With r2SCAN+D3(BJ), we obtain for HfRbCsCl$_2$I$_4$ (Cm) a highest phonon frequency at q = 0 for the cell used in the calculation of 296.7 cm^-1 and an enthalpy of mixing ΔH$_{mix}$ from the C2/m end members Rb$_2$HfCl$_2$I$_4$ and Cs$_2$HfCl$_2$I$_4$ of 1.826 meV per atom.
Calculations on SnZrSSe$_3$ (Cm) with PET-MAD-S 1.6+D3(BJ) (machine-learned potential) yield a highest phonon frequency at q = 0 for the cell used in the calculation of 301.1 cm^-1.
With HSE, we obtain for GaBaKO$_3$ (C2/m) a highest phonon frequency at q = 0 for the cell used in the calculation of 725.5 cm^-1.
Calculations on CdMgBaSb$_2$ (F222) with optB88-vdW yield a highest phonon frequency at q = 0 for the cell used in the calculation of 240.1 cm^-1 and an enthalpy of mixing ΔH$_{mix}$ from the I4/mmm end members BaMg$_2$Sb$_2$ and BaCd$_2$Sb$_2$ of -11.89 meV per atom.
With rVV10, we obtain for ZrVBr6 (P-31m) (at 4.5 GPa) a highest phonon frequency at q = 0 for the cell used in the calculation of 284.7 cm^-1 and a maximum site-projected spin moment of 2.306 μ_B.
Calculations on ScBi2SbS6 (P1) with GGA-PBEsol yield a highest phonon frequency at q = 0 for the cell used in the calculation of 330.7 cm^-1 and an enthalpy of mixing ΔH$_{mix}$ from the R$\bar{3}$ end members ScBi$_3$S$_6$ and ScSb$_3$S$_6$ of 2.134 meV per atom.
With r2SCAN+rVV10, we obtain for CdGeI$_4$ (P2/m) a highest phonon frequency at q = 0 for the cell used in the calculation of 164.0 cm^-1 and an enthalpy of mixing ΔH$_{mix}$ from the R$\bar{3}$m end members GeI$_2$ and CdI$_2$ of 4.695 meV per atom.
Calculations on WMoGe$_4$ (Cmmm) with PET-OMAD-S (machine-learned potential) yield a highest phonon frequency at q = 0 for the cell used in the calculation of 255.6 cm^-1 and an enthalpy of mixing ΔH$_{mix}$ from the I4/mmm end members WGe$_2$ and MoGe$_2$ of -1.511 meV per atom.
Calculations on Na$_4$K$_2$Rb$_2$Se$_3$S (I4mm) with r²SCAN yield a highest phonon frequency at q = 0 for the cell used in the calculation of 225.4 cm^-1 and an enthalpy of mixing ΔH$_{mix}$ from the P4mm end members RbKNa$_2$Se$_2$ and RbKNa$_2$S$_2$ of 3.587 meV per atom.
With SevenNet-0 (machine-learned potential), we obtain for MnAu$_2$ (C2/m) a highest phonon frequency at q = 0 for the cell used in the calculation of 186.6 cm^-1.
With HSE, we obtain for PtMnBr$_6$ (R$\bar{3}$) a highest phonon frequency at q = 0 for the cell used in the calculation of 231.7 cm^-1.
Calculations on HPbSI (C2/m) with rVV10 yield a highest phonon frequency at q = 0 for the cell used in the calculation of 2544 cm^-1.
With r²SCAN, we obtain for WMoNaK$_3$O$_8$ (P3m1) a highest phonon frequency at q = 0 for the cell used in the calculation of 958.9 cm^-1.
Calculations on Zn$_5$CaTe$_6$ (P$\bar{3}$1m) with PET-OMat-S (machine-learned potential) yield a highest phonon frequency at q = 0 for the cell used in the calculation of 204.5 cm^-1.
With rev-vdW-DF2, we obtain for tungsten trioxide (WO$_3$) (P4/nmm) (-3.6% biaxial strain in the (100) plane) (remark: doubtful: the cell's symmetry or starting geometry may have kept it from a lower structure) a highest phonon frequency at q = 0 for the cell used in the calculation of 1069 cm^-1, an energy relative to the unstrained structure of 45.34 meV per atom and an average in-plane stress (tensile positive) of -6.501 GPa.
Calculations on H2InBr5 (P1) with MACE-MPA-0+D3(BJ) (machine-learned potential) yield a highest phonon frequency at q = 0 for the cell used in the calculation of 2250 cm^-1.